Computed values

| Compound | System | Functional | Remark | Result |
|---|---|---|---|---|
| densified amorphous SiO2 | one He atom | transition-state theory on rev-vdW-DF2 on r²SCAN+rVV10 geometries | not checked against measurements; the glass is a bond-switching model; uncertain by an order of magnitude or more; a real film may be far more permeable | dilute-gas permeability at 25 °C (log10 of the value in mol/(m s Pa), median of 5 cells) -22.8; dilute-gas permeability at 200 °C (log10 of the value in mol/(m s Pa), median of 5 cells) -19.3; dilute-gas permeability at 400 °C (log10 of the value in mol/(m s Pa), median of 5 cells) -17.5; dilute-gas permeability at 900 °C (log10 of the value in mol/(m s Pa), median of 5 cells) -15.6 |
| AlN glass | one H2 molecule, at one cell's bottleneck, in a ring of 3 Al and 3 N atoms, centred 1.74 Å from the nearest atom of the undisturbed glass, closest contact H to N 1.70 Å | transition-state theory on r²SCAN+rVV10 | not checked against measurements; a learned potential made the glass; for the intact gas, which may also react with the glass; uncertain by an order of magnitude or more; a real film may be far more permeable | log10 permeability coefficient (mol m⁻¹ s⁻¹ Pa⁻¹) for that cell at 25 °C, dilute gas -91.9; log10 permeability coefficient (mol m⁻¹ s⁻¹ Pa⁻¹) for that cell at 200 °C, dilute gas -63.0; log10 permeability coefficient (mol m⁻¹ s⁻¹ Pa⁻¹) for that cell at 400 °C, dilute gas -48.4 |